[r²SCAN] orthorhombic Ta3W in Immm, No. 71, dilute solid solution of molybdenum: Ta-site substitutional solution enthalpy of Mo = -0.27 eV, heat of solution of molybdenum on the tantalum sublattice at the solubility limit = 0.17 eV, volume change per Mo atom substituting for Ta = -2.8 Å3, Mo–vacancy binding energy for Mo on the Ta site = -0.18 eV